| Crystal | Space group | System | Method | Remark | Result |
|---|---|---|---|---|---|
| gaseous CF3CHO | - | partial pressure 10 Pa in 100 Pa of N$_{2}$ | unimolecular rate theory on r2SCAN-D4//PBE0-D3(BJ) | the same calculation in ωB97M-V missed its lab check on main-group rates; faster routes may be missing | log₁₀ k$_{uni}$,tot (s⁻¹), upper bound for one-step decomposition at T = 100 °C -26.2; log₁₀ k$_{uni}$,tot (s⁻¹), upper bound for one-step decomposition at T = 200 °C -17.2; log₁₀ k$_{uni}$,tot (s⁻¹), upper bound for one-step decomposition at T = 300 °C -11.5; log₁₀ k$_{uni}$,tot (s⁻¹), upper bound for one-step decomposition at T = 400 °C -7.6; T at which k$_{uni}$,max = 0.01 s⁻¹ (upper bound, all one-step unimolecular decomposition channels) 640 °C |
| pre-reactive complex of the abstraction InF$_{3}$ + SiCl$_{3}$ → InF$_{2}$ + SiCl$_{3}$F in the gas phase | - | multiplicity: doublet | PBE0-D3(BJ)//ωB97X-D3(BJ) | not checked against measurements | enthalpy relative to the separated reactants at 298 K -38.1 kJ/mol |
| pair of neutral Cd and Te atoms in vacuum | - | lowest potential curve found, separated-atom asymptote set to zero | scalar-relativistic CCSD(T) | not checked against measurements; less sure, as one determinant describes the pair poorly | interaction energy at a separation of 0.8 Å 709.6 eV; interaction energy at a separation of 0.9 Å 454.3 eV |
| monoclinic HfO2 | P21/c | Ti on Hf's site next to interstitial H, charge +1, C1 symmetry, local vibrational mode: the highest of 2, mainly a stretch of O-H | DFT (r2SCAN) | - | kinetic energy distribution (KED) fraction for the H atom in the defect 0.94; mode kinetic energy fraction on O at 0.97 Å from the defect's H 0.06 |
| monoclinic IGZO | P2/m | $\mathrm{Al_{Ga}}$–$\mathrm{V_{Zn}}$, -2 charge state, Ga and Zn arranged in ordered rows | DFT (r2SCAN) | - | q$_{Bader}$(O) for one atom 1.1 Å from the defect center -1.43 e; 2-atom average of the O net atomic charge (Bader) at 2.5 Å from the defect center -1.42 e; q$_{Bader}$(Zn) for one atom 2.5 Å from the defect center 1.34 e; q$_{Bader}$(O) for one atom 2.6 Å from the defect center -1.22 e; partial charge q from Bader analysis of one O atom 2.7 Å away from the defect center, the lower in signed value of 2 types there -1.37 e; q$_{Bader}$(O) for one atom 2.7 Å from the defect center (higher of 2 distinct values at this distance) -1.27 e |
| low-cristobalite SiO$_{2}$(101) (single-silanol coverage: 4.9 nm⁻²) | - | band of the O-H stretch of weakly hydrogen-bonded OH bonded to Si (the lower in wavenumber of 2 such; one mode per cell) at the reacting site after the step Hf-O-H* + ZrCl4 → Hf-O-ZrCl3* + HCl (earlier: HfCl4 binds at O-H and loses Cl as HCl, then H2O replaces the grafted group's Cl with OH, releasing HCl (three times)), supercell cross-section 1.6 nm² | DFT (PBEsol) | not checked against measurements; the product may have lower forms; rough, from few k-points | integrated IR absorption intensity per cell, summed over both in-plane polarisations 290 km/mol |
| O-terminated TiN(111) with 1 ML O on the sites of the next N layer and H on 1/3 of the O atoms | - | trimethylaluminium adsorbed, simulation cell cross-section 0.93 nm² | transition-state theory on rev-vdW-DF2//r2SCAN+rVV10 | not checked against measurements | E$_{a}$(molecular desorption, 250 °C) in the Arrhenius rate law 1.36 eV; common logarithm of k$_{des}$ in s⁻¹ for the molecularly adsorbed species leaving intact at 150 °C 3.1; common logarithm of k$_{des}$ in s⁻¹ for the molecularly adsorbed species leaving intact at 250 °C 6.2; common logarithm of k$_{des}$ in s⁻¹ for the molecularly adsorbed species leaving intact at 350 °C 8.3; common logarithm of k$_{des}$ in s⁻¹ for the molecularly adsorbed species leaving intact at 450 °C 9.8 |
| fragmentation of a free SeF molecule into atomic selenium and the F⁻ anion upon electron capture | - | - | r2SCAN-D4//ωB97X-D3(BJ) | not checked against measurements | thermodynamic threshold (T = 0 K) 0.20 eV |
| H$_{3}$PO$_{4}$-assisted hydrolysis of the Si–N bond in the silicon nitride cluster model Si(NHSiH$_{3}$)$_{3}$-NH$_{2}$ in aqueous solution | - | 3 extra explicit H2O, [etchant] = 1 M, associative pathway | PBE0-D3(BJ)/SMD//B3LYP-D4 | this method missed its lab check | ΔG(INT3, adduct) vs. separated reactants at 25 °C -2.5 kJ/mol; ΔG‡ of TS4 measured from the separated reactants at 25 °C (step with 2 H transfers) 0.4 kJ/mol; free energy of the adduct INT4 relative to the isolated reactants at 25 °C -0.4 kJ/mol; relative free energy ΔG of the Si–O bond-breaking transition state TS5 at 25 °C (separated reactants taken as zero) 27.6 kJ/mol; Gibbs free energy of the fifth intermediate (adduct) relative to the separated reactants at 25 °C -17.9 kJ/mol; Gibbs energy ΔG of transition state 6 (silicon–nitrogen bond cleavage) at 25 °C referenced to the reactants at infinite separation 1.6 kJ/mol |
| clean Si(001)-2×1, with its top layer of Ge | - | neutral C atom on Si's site, 2.36 nm² cell | HSE06-D3(BJ)//r2SCAN+rVV10 | r2SCAN+rVV10 missed its lab check | segregation energy to the 2nd atomic layer from the 9th (negative = energetically favored) -0.06 eV; ΔE$_{seg}$ (L9 → L3, trough site between dimer rows), <0 favourable 0.21 eV; E(layer 3, under a dimer row) − E(layer 9) -0.58 eV; E(layer 4, between dimer rows) − E(layer 9) 0.17 eV; segregation energy from the ninth to the fourth atomic layer (under a dimer row), negative if favourable -0.57 eV; segregation energy from the ninth to the sixth atomic layer, negative if favourable -0.06 eV |
| initially bare bixbyite In2O3(111), after replacing 0.6 O per nm² by 2 Cl each | - | reaction O(surface) + 2 HCl(g) → 2 Cl(surface) + H2O(g), 1.78 nm² cell | r2SCAN+rVV10 | not checked against measurements | mean energy change of the reaction on going from zero to this coverage -3.26 eV |
| Sc in place of Ga paired with Sc in place of Ga at the 180° domain wall on (10-10) in wurtzite GaN | - | the zigzag inversion boundary IDB*, charge 0, defect at (0.333, 0.667, 0) and (-0.333, 0.333, -0.5) of the non-polar parent's cell, one defect per 99 Å² of wall | PBEsol on r2SCAN+rVV10 geometries | not checked against measurements | defect-to-DW binding energy (positive means attraction) 0.225 eV; magnitude of ΔE between the domains on either side of the wall 0.000 eV |